AlSiO3 (P-31m) was studied in r2SCAN+rVV10, where its computed band gap volume deformation potential equals -3.42 eV, its dE_g/dP equals 20.6 meV per GPa and its computed volume deformation potential of the minimum direct band gap equals -3.19 eV.